Computed values

- intermetallic MoCu in Pmma, #51: r2SCAN average volume per atom 13.6 Å³/atom